We ran PBEsol on zinc-blende Si0.5Ge0.5 (F-43m) ([110] axis strained uniaxially by +1.5%) and found that its volume is 21.4 A^3/atom.